DFT results

MS1 run on Sb2Se2Te [R3m], iodine dopant on a tellurium site, substitution level 1/7 (remark: doubtful: it includes the strain energy of another functional's geometry) finished: substitutional energy = 0.35 eV
r2SCAN+SOC run on BaCa2Mg [C2/m], cesium dopant on a barium site, substitution level 1/8 (remark: doubtful: it includes the strain energy of another functional's geometry) finished: substitutional energy = 1.26 eV
PBEsol run on gamma′-TaCo3, gallium dopant on a tantalum site, substitution level 1/8 finished: substitutional energy = 1.05 eV
r2SCAN run on Sn2Ge3Si3 [Amm2], As substituting for Sn, 1 in 8 finished: substitutional energy = 0.32 eV
BLYP run on Hg2Zn2S3Se [Cm], iodine dopant on a selenium site, substitution level 1/4 (remark: doubtful: it includes the strain energy of another functional's geometry) finished: substitutional energy = 0.89 eV
r2SCAN+SOC run on Hf3Zr2Ge3 [P63/mcm], titanium dopant on a zirconium site, substitution level 1/8 (remark: doubtful: it includes the strain energy of another functional's geometry) finished: substitutional energy = -0.04 eV
r2SCAN run on Hf3VZn8 [Cm], Ga substituting for Zn (site 2 of 4), 1 in 24 finished: substitutional energy = -0.33 eV
rev-vdW-DF2 run on LaPdIn4 [P21/m], Ga substituting for In (6-fold site), 1 in 16 (remark: doubtful: it includes the strain energy of another functional's geometry) finished: substitutional energy = 0.14 eV